DFT results

With r²SCAN+rVV10, we obtain for AcSBr (R-3m) a total magnetic moment per atom of 0.00 μB per atom.
With DFT (r2SCAN), we obtain for the (110) surface plane of B20 CoGe (P213) (remark: on the first side of (110), nearest to Co) a r2SCAN energy of CH4 fragments coadsorbed on neighboring sites of 0.97 eV.
With DFT (r2SCAN), we obtain for orthorhombic TiW3 (Immm) a degree of elongation of the equilibrium particle shape of 1, a degree of flatness of the equilibrium particle shape of 1.02, a surface energy weighted by Wulff facet area fractions of 3.21 J m-2, an E_f of a 5 nm nanoparticle of 0.342 eV per atom and an equilibrium crystal shape (ECS) sphericity Ψ of 0.95.
Calculations on the (010) surface of Ti2ZnN (Cmcm) with the study of adsorption in BEEF-vdW (on RPBE's structures) yield a BEEF-vdW ensemble spread of the H* binding energy of 0.08 eV.
With DFT (r2SCAN), we obtain for monoclinic LaAc2GaN3 (P21) a ΔE_f of -1.24 eV per atom.
With DFT (r2SCAN), we obtain for tetragonal TiNb2Al3 (P4/mmm) a mean energy for a set of vacant lattice sites of 2.09 eV.
Calculations on the (001) surface plane of monoclinic Hg2SO3F4 (P21) with HSE06, as a correction to r²SCAN+rVV10 yield an IP (HSE06, most stable facet) of 9.29 eV and a HSE06 electron affinity of 6.69 eV.
With DFT (PBEsol), we obtain for tetragonal Y7InN7 (P4/mmm) a ΔE_f of -1.66 eV per atom.